{"compound": "Al1 Fe4 Si3", "space_group": "R3, #146", "method": "PBEsol", "remark": "the magnetic order is undecided", "total magnetic moment per atom [μB per atom]": 0.09}
{"compound": "alpha-Li₃AlH₆", "method": "HSE06", "calculated smallest valence-to-conduction band separation at the same k-point [eV]": 4.91}